Simulation summary

According to ωB97M-V//ωB97X-D3(BJ), the gas-phase addition MoO2(acac)2 + NH3 -> Mo(NH2O)(acac)2(OH), where acac is acetylacetonate (acac: acetylacetonate) (remark: not checked against measurements) has a reaction enthalpy at 298 K of 144.9 kJ/mol, a Gibbs energy of reaction at 100 °C and 1 bar of 196.7 kJ/mol, a Gibbs energy of reaction at 200 °C and 1 bar of 211.0 kJ/mol, a Gibbs energy of reaction at 300 °C and 1 bar of 225.3 kJ/mol and a Gibbs energy of reaction at 400 °C and 1 bar of 239.4 kJ/mol.

At the PBE0-D3(BJ)//ωB97X-D3(BJ) level, the gas-phase ligand exchange TiH2I2 + BH3 → TiH3I + BH2I (remark: not checked against measurements) shows a reaction enthalpy at 298 K of 120.8 kJ/mol.

At the r2SCAN-D4//ωB97X-D3(BJ) level, the reaction of Hf(CH3O)4 with PH3 to form Hf(CH3O)3(PH2) and CH3OH in the gas phase (remark: the same calculation in ωB97M-V missed its lab check on transition metals' reaction enthalpies) shows a reaction enthalpy at 298 K of 108.3 kJ/mol.

At the r2SCAN-D4//ωB97X-D3(BJ) level, the formation of CH3B(CH3)SiHClCH3 from B(CH3)3 and SiHCl via gas-phase insertion shows a reaction enthalpy at 298 K of -187.4 kJ/mol.

According to PBE0-D3(BJ)//ωB97X-D3(BJ), the gas-phase ligand exchange Ga(CH3)3 + Si(CH3)3(N(CH3)2) → Ga(N(CH3)2)(CH3)2 + Si(CH3)4 (remark: not checked against measurements) has a reaction enthalpy at 298 K of -12.5 kJ/mol.

At the PBE0-D3(BJ)//ωB97X-D3(BJ) level, the gas-phase reaction of NbBr5 with (CH3)3CNH2 to form Nb((CH3)3CNH)Br4 by proton transfer and HBr elimination (remark: the same calculation in ωB97M-V missed its lab check on transition metals' reaction enthalpies) shows a reaction enthalpy at 298 K of 10.0 kJ/mol.

At the r2SCAN-D4//ωB97X-D3(BJ) level, the reaction of W(CH3O)2F4 with CH3OH to form W(CH3O)3F3 and HF in the gas phase (remark: the same calculation in ωB97M-V missed its lab check on transition metals' reaction enthalpies) shows a reaction enthalpy at 298 K of 11.4 kJ/mol.